Relaxed structures from a DFT study of one impact of a neutral 50 eV Xe atom on bare monoclinic HfO2(-111); incident along the normal, on a line that passes 0.80 Å from O 1.2 Å below the top and 1.59 Å from Hf 1.2 Å below the top

They can include metastable forms, forms that only their symmetry keeps from distorting, and reference structures, such as a clean host or a free molecule. Many lattices were held, and may come from another functional. Learned potentials proposed many of the starting structures, and made any amorphous part.

A slab after an impact (48 Hf and 96 O atoms), relaxed in r2SCAN with the first 27 atoms held:
144
Lattice="11.8704 0 0 -4.9449 11.0328 0 0 0 26" pbc="T T F"
O 7.925 3.174 2
O 2.319 6.852 2
O -3.286 10.529 2
O 10.59 0.416 2.448
O 4.985 4.093 2.448
O -0.62 7.771 2.448
O 4.385 0.5 2.553
O -1.22 4.177 2.553
O 5.045 7.855 2.553
O 8.164 0.628 2.949
Hf 9.442 2.306 2.904
O 2.559 4.306 2.949
Hf 3.837 5.984 2.904
O -3.046 7.983 2.949
Hf -1.768 9.662 2.904
O 1.771 1.988 3.136
O 8.036 5.665 3.136
O 2.431 9.343 3.136
Hf 3.791 2.556 3.16
Hf -1.815 6.234 3.16
Hf 4.451 9.911 3.16
Hf 6.25 0.095 3.445
Hf 0.579 0.316 3.425
Hf 0.645 3.773 3.445
Hf 6.844 3.994 3.425
Hf 6.911 7.45 3.445
Hf 1.239 7.671 3.425
O 5.832 2.098 3.944
O 0.201 5.772 3.959
O 6.494 9.459 3.968
O 5.697 5.864 4.144
O -0.575 2.21 4.182
O 0.087 9.573 4.164
O 8.542 3.035 4.51
O 2.8 6.654 4.464
O -2.664 10.452 4.498
O 3.726 2.908 5.127
O 4.418 10.337 5.136
O -1.867 6.6 5.151
O 6.66 0.182 5.51
O 1.037 3.847 5.501
O 7.353 7.519 5.453
O 6.542 3.963 5.718
O 0.883 7.65 5.745
O 0.255 0.282 5.776
O 4.723 7.793 5.863
Hf 5.507 2.057 6.05
Hf -0.119 5.704 6.07
Hf 6.126 9.263 6.126
O 4.254 0.438 6.28
Hf -0.251 2.241 6.285
O -1.381 4.108 6.269
Hf 5.939 5.957 6.297
Hf 0.392 9.631 6.288
Hf 2.871 7.182 6.426
Hf 8.544 3.495 6.483
O 3.987 5.399 6.491
Hf -2.662 10.883 6.477
O -1.533 9.049 6.58
O 9.698 1.688 6.688
Hf 8.415 0.109 6.757
Hf 2.772 3.833 6.762
Hf -2.841 7.487 6.763
O 1.824 1.87 7.104
O 8.109 5.528 7.064
O 2.457 9.197 7.096
O 7.248 1.957 7.32
O 1.579 5.608 7.325
O -3.89 9.353 7.29
O 4.475 2.901 7.591
O 5.1 10.144 7.65
O -1.076 6.586 7.696
O 6.227 7.488 7.71
O -0.138 2.784 8.341
O 5.786 5.193 8.356
O 0.446 9.968 8.359
O 3.228 7.218 8.624
O 8.854 3.577 8.693
O -2.272 11.014 8.715
O 8.098 0.027 8.95
O -3.101 7.392 8.931
O 2.582 3.852 8.959
Hf 7.74 5.418 9.095
Hf 1.549 1.808 9.21
Hf 2.179 9.106 9.211
O 0.242 0.263 9.35
Hf 5.216 7.265 9.376
Hf 4.729 3.506 9.515
Hf -3.577 9.428 9.457
O 5.659 1.565 9.56
Hf 7.649 2.017 9.589
Hf 2.068 5.746 9.698
Hf -1.077 6.958 9.667
Hf 5.234 10.646 9.654
O 0.921 7.549 9.751
O 6.362 8.93 9.774
Hf -0.496 10.966 9.842
Hf -1.183 3.501 9.868
O 0.069 5.177 9.913
O 9.666 1.611 10.246
O 6.766 3.914 10.163
O -1.513 8.966 10.219
O 3.281 1.806 10.445
O -2.366 5.324 10.432
O 4.223 5.434 10.374
O 3.964 8.904 10.403
O 6.761 6.53 10.564
O 1.278 10.146 10.798
O 0.574 2.675 10.865
O -3.643 9.779 11.475
O 7.492 1.912 11.671
O 4.971 3.311 11.741
O 1.985 5.904 11.802
O 5.446 10.651 11.75
Hf 5.873 5.294 11.874
O 10.246 3.316 11.995
O -0.876 10.859 11.965
O -1.384 7.055 12.144
Hf -1.887 9.105 12.441
Hf 3.607 1.834 12.481
Hf -2.177 5.165 12.47
Hf 9.318 1.352 12.559
O 4.656 6.827 12.582
Hf 4.3 8.968 12.557
Hf 0.472 2.907 12.828
O 7.714 4.812 12.756
O 2.272 8.439 12.806
Hf 1.235 10.281 12.759
O 1.737 1.187 12.973
Hf 0.785 6.933 13.107
Hf -4.647 10.503 13.121
O 3.224 10.716 13.096
O 2.49 3.517 13.18
Hf 6.652 2.841 13.317
O -0.279 4.977 13.368
Hf 3.341 5.343 13.362
O 11.18 1.39 13.543
O -0.068 8.853 13.462
O 5.405 1.261 13.553
O 5.243 4.522 13.816
O 5.816 9.245 13.792
O -3.078 9.501 13.915
O 8.362 2.333 14.056
O 2.039 6.243 14.46
